First-principles data

Task: estimate the r2SCAN+U result for ZnMnSi2O6 (C2/c).
Answer: bulk modulus B 98 GPa

Q: What does r²SCAN give for orthorhombic YInO3?
A: The bulk modulus B is 165 GPa.

Task: estimate the r²SCAN result for MnRhAl2 (I4/mmm).
Answer: bulk modulus B 142 GPa

Task: estimate the r²SCAN result for SrAg2In3 (C2/m).
Answer: bulk modulus B 54 GPa

Task: estimate the r²SCAN result for Sr3GeO5 (I4cm).
Answer: bulk modulus B 82 GPa

Q: What does r2SCAN+U give for Li3CrV4O8 (C2/m)?
A: The bulk modulus B is 155 GPa.

Task: estimate the r²SCAN result for CoZn2 (I41/amd).
Answer: bulk modulus B 125 GPa

Q: What does r²SCAN give for YAuIn (P-62m)?
A: The bulk modulus B is 93 GPa.

Q: What does r²SCAN give for Pb3(BO3)2 (P-1)?
A: The bulk modulus B is 24 GPa.

Task: estimate the r2SCAN+rVV10 result for stannite CuZn2InS4 (I-42m).
Answer: bulk modulus B 79 GPa

Q: What does r²SCAN give for In3HfO6 (R-3)?
A: The bulk modulus B is 150 GPa.

Q: What does r²SCAN give for La2Ni3ZnSi4 (P-4m2)?
A: The bulk modulus B is 123 GPa.

Task: estimate the r²SCAN result for Mo2Si (Fddd).
Answer: bulk modulus B 261 GPa

Task: estimate the r2SCAN+rVV10 result for Zr3In (Pm-3m).
Answer: bulk modulus B 102 GPa

Q: What does r²SCAN give for Ti3Nb2B6 (Cmmm)?
A: The bulk modulus B is 248 GPa.

Task: estimate the r²SCAN result for NiIr3Si2 (P-4m2).
Answer: bulk modulus B 249 GPa